Relaxed structures from a DFT study of the reaction Al(C2H5)3* → Al(C2H5)2* + C2H5* on Al-terminated θ-CuAl2(001) precovered with 2.2 hfac per nm²

They can include metastable forms and reference structures, such as a clean host or a free molecule. Learned potentials proposed many of the starting structures, and made any amorphous part.

A slab (Al80C20Cu30F24H4O8), relaxed in rev-vdW-DF2 with the first 60 atoms held:
166
Lattice="13.5152 0 0 0 13.5152 0 0 0 27.5" pbc="T T F"
Al 2.275 0.068 6
Al 5.474 0.428 6
Al 13.447 2.275 6
Al 3.131 2.635 6
Al 7.681 2.771 6
Al 10.88 3.131 6
Al 5.338 4.978 6
Al 8.537 5.338 6
Al 13.087 5.474 6
Al 2.771 5.834 6
Al 10.744 7.681 6
Al 0.428 8.041 6
Al 4.978 8.177 6
Al 8.177 8.537 6
Al 2.635 10.384 6
Al 5.834 10.744 6
Al 10.384 10.88 6
Al 0.068 11.24 6
Al 8.041 13.087 6
Al 11.24 13.447 6
Cu 0 0 7.218
Cu 9.461 1.352 7.218
Cu 5.406 2.703 7.218
Cu 1.352 4.055 7.218
Cu 10.812 5.406 7.218
Cu 6.758 6.758 7.218
Cu 2.703 8.109 7.218
Cu 12.164 9.461 7.218
Cu 8.109 10.812 7.218
Cu 4.055 12.164 7.218
Al 3.987 0.924 8.435
Al 7.186 1.284 8.435
Al 11.736 1.419 8.435
Al 1.419 1.779 8.435
Al 9.393 3.627 8.435
Al 12.591 3.987 8.435
Al 3.627 4.122 8.435
Al 6.826 4.482 8.435
Al 1.284 6.33 8.435
Al 4.482 6.69 8.435
Al 9.033 6.826 8.435
Al 12.232 7.186 8.435
Al 6.69 9.033 8.435
Al 9.889 9.393 8.435
Al 0.924 9.529 8.435
Al 4.122 9.889 8.435
Al 12.096 11.736 8.435
Al 1.779 12.096 8.435
Al 6.33 12.232 8.435
Al 9.529 12.591 8.435
Cu 0 0 9.653
Cu 9.461 1.352 9.653
Cu 5.406 2.703 9.653
Cu 1.352 4.055 9.653
Cu 10.812 5.406 9.653
Cu 6.758 6.758 9.653
Cu 2.703 8.109 9.653
Cu 12.164 9.461 9.653
Cu 8.109 10.812 9.653
Cu 4.055 12.164 9.653
Al 10.942 3.103 10.743
Al 0.147 11.252 10.728
Al 2.27 0.073 10.825
Al 13.472 2.287 10.783
Al 5.29 4.996 10.753
Al 13.118 5.526 10.783
Al 2.767 5.865 10.829
Al 10.769 7.711 10.792
Al 8.228 8.514 10.755
Al 5.835 10.699 10.842
Al 7.981 13.107 10.813
Al 5.409 0.469 10.853
Al 3.081 2.601 10.894
Al 7.664 2.78 10.855
Al 8.536 5.289 10.912
Al 0.46 8.07 10.869
Al 4.976 8.136 10.931
Al 2.722 10.388 10.876
Al 10.377 10.877 10.912
Al 11.214 13.42 10.88
Cu 9.438 1.346 12.121
Cu 5.276 2.704 12.093
Cu 1.38 4.084 12.136
Cu 10.83 5.461 12.087
Cu 6.798 6.741 12.144
Cu 12.185 9.494 12.123
Cu 8.113 10.804 12.089
Cu 13.446 0.084 12.157
Cu 2.753 8.162 12.174
Cu 4.168 12.144 12.165
Al 12.588 4.043 13.044
Al 9.15 7.031 13.003
Al 6.719 9.073 13.047
Al 0.99 9.878 13.006
Al 3.653 4.319 13.113
Al 12.309 7.202 13.098
Al 12.183 11.729 13.109
Al 6.53 12.511 13.131
Al 9.822 3.558 13.168
Al 6.585 4.503 13.167
Al 1.304 6.394 13.153
Al 11.639 1.447 13.346
Al 1.891 12.481 13.26
Al 9.353 12.688 13.254
Al 7.204 1.719 13.35
Al 0.856 2.039 13.392
Al 9.922 9.48 13.354
Al 4.606 6.782 13.461
Al 3.787 10.111 13.498
Al 4.478 0.743 13.601
O 2.752 0.325 14.297
O 5.313 9.35 14.277
O 10.722 11.962 14.319
O 7.472 3.345 14.376
O 8.006 12.61 14.572
C 1.964 1.352 14.997
C 8.866 3.419 14.951
O 2.752 10.078 14.995
C 10.281 10.719 15.031
O 11.265 1.454 15.091
C 5.041 8.109 15.058
O 4.997 1.511 15.166
F 8.528 5.792 15.16
F 7.424 8.213 15.264
F 12.641 10.61 15.374
F 0.467 13.09 15.591
C 2.81 2.372 15.67
C 8.106 11.813 15.681
C 9.107 2.25 15.843
C 4.159 2.322 15.805
C 8.964 4.651 15.833
C 10.249 1.516 15.927
C 3.86 8.179 15.944
F 11.431 8.833 15.903
C 2.88 9.098 15.909
C 11.436 10.196 15.893
C 9.104 10.944 15.9
C 6.246 7.967 15.973
F 5.771 11.692 16.04
C 1.193 0.625 16.101
F 5.416 4.337 16.076
F 10.253 4.882 16.171
H 2.261 3.1 16.269
F 0.629 8.46 16.263
F 6.34 6.746 16.511
C 6.963 12.045 16.637
F 0.334 1.46 16.717
H 8.395 2.132 16.665
H 3.829 7.416 16.724
C 4.849 3.289 16.754
H 9.06 10.362 16.822
C 1.725 9.018 16.878
F 2.003 0.087 17.041
F 8.241 4.614 16.967
F 6.27 8.859 16.987
F 11.288 13.183 17.023
F 6.839 13.351 16.957
C 10.533 0.765 17.231
F 11.437 10.57 17.184
F 1.351 10.236 17.317
F 5.838 2.679 17.434
F 3.998 3.837 17.649
F 7.079 11.341 17.772
F 9.411 0.38 17.88
F 1.998 8.246 17.951
F 11.227 1.576 18.072
